compound, symmetry, case, theory, elastic strain energy [meV per atom], mean in-plane normal stress in the tension-positive convention [GPa]
cobalt monogermanide, R-3m, "+1% equibiaxial strain in (11-20), other strain components zero", PET-OMat-S (machine-learned potential), 2.813, 3.395